formula; symmetry; system; method; remark; result
Pd5Au2Cu intermetallic; I4/mmm; +1.5% [100] uniaxial strain; PBEsol; -; "density of states within about 0.2 eV of the Fermi level 1.082 states/eV per atom; energy relative to the unstrained cell 1.508 meV/atom; uniaxial stress, positive in tension 2.117 GPa"
HfZrI4Cl2; C2; -2% biaxial strain in the (001) plane; LDA; doubtful; density of states within about 0.2 eV of the Fermi level 0.474 states/eV per atom